Q: What does r²SCAN give for a gallium arsenide channel with a Ba0.7Sc0.3O1.15 dielectric (remark: a learned potential made the glass; this method failed its lab check)?
A: The mass density of the insulator is 4.740 g/cm3 and the optical permittivity of the dielectric is 3.518.

Q: What does HSE give for KLiCuF6 in C2/m?
A: The max abs(m) in Cu atomic spheres is 0.72 μ_B.